optPBE-vdW predicts that Se2S (space group C2) (remark: doubtful: it relaxed to a cell whose proportions differ from the given one's by over 8%) has an E_form of 0.0 eV per atom. LDA predicts that In4NPAs2 (space group R3m) (uniaxially strained by -1% along [1-100]) has a V/N of 24 Å³/atom. r²SCAN gives Ga2STe2 (space group Imm2) a maximum distance from Te to its first-shell neighbors of 2.669 angstrom. HISS predicts that Rh5Ge3 (space group Cmmm) has a D(E) averaged from about 0.2 eV below to about 0.2 eV above E_F of 0.276 states/eV per atom. RS-DDH+SOC predicts that K4GaI5 (space group I4) (lattice fixed to that of Rb4GaI5) has a calculated direct band gap of 5.287 eV. r²SCAN gives HfRuRhAl (space group F-43m) a D(E) averaged from about 0.2 eV below to about 0.2 eV above E_F of 0.057 states/eV per atom, a shear modulus (VRH average) of 119.2 GPa, a Hill-averaged Young's modulus of 302.3 GPa, a c11 of 392.9 GPa, a c12 of 128.7 GPa and a c44 of 111.4 GPa. LDA gives Ti6RhNi (space group Pm-3) an E_form of -0.3 eV per atom. r²SCAN gives InMnVF6 (space group P312) (remark: doubtful: the run may have ended in a false, metastable or unconverged electronic or spin state) an E_form of -2.8 eV per atom.